DFT results

1. initially bare GaAs(110), after adsorbing 3.0 H per nm², 1.35 nm² cell: r²SCAN+rVV10 (remark: from a provisional projection) mean H-Ga ICOHP (added H bonded to 1 Ga) -5.88 eV, mean H-Ga bond order ICOBI (added H bonded to 1 Ga) 0.91